First-principles data

- BaSrIn2O5 in Cc, lanthanum replacing barium, 1 in 4: GGA-PBE (remark: doubtful) ΔE_sub -1.0 eV
- TiTaMo6 in P4/mmm, lead replacing titanium, 1 in 4: MS2 (remark: doubtful: it includes the strain energy of another functional's geometry) ΔE_sub 2.9 eV
- In3Te4 in R-3m, selenium replacing tellurium (3-fold site), 1 in 16: optB88-vdW (remark: doubtful: it includes the strain energy of another functional's geometry) ΔE_sub -0.3 eV
- A15 Ta3Sb, lead replacing antimony, 1 in 8: GGA-PBE ΔE_sub 1.5 eV
- Mg4GeSiO8 in Ima2, copper replacing magnesium (site 1 of 4), 1 in 8: GGA-PBE ΔE_sub 5.0 eV
- LaIrGe3 in I4mm, Sb substituting for Ge (5-fold site), 1 in 15: GGA-PBE ΔE_sub 0.5 eV
- SnSi3Ge4 in Amm2, Bi substituting for Ge (next to 2 Si and 2 Sn), 1 in 16: PET-OMat-S (machine-learned potential) ΔE_sub 1.3 eV
- AgCuIn4 in I422, Cd substituting for Ag, 1 in 4: PET-OMAD-S (machine-learned potential) ΔE_sub 0.4 eV
- HfZrTi2N4 in I-4m2, Bi substituting for Ti (site 2 of 2), 1 in 8: PET-OMat-S (machine-learned potential) ΔE_sub 7.4 eV
- HfZrH4 in Imma, tantalum replacing zirconium (site 2 of 2), 1 in 4: GGA-PBEsol ΔE_sub 1.6 eV
- TiTaNb2N4 in P3m1, zirconium replacing tantalum, 1 in 4: PET-MAD-S 1.6 (machine-learned potential) ΔE_sub -1.1 eV
- Ti2Pt2SiGe in P-4m2, iridium replacing platinum, 1 in 8: PET-OMat-S (machine-learned potential) ΔE_sub 0.2 eV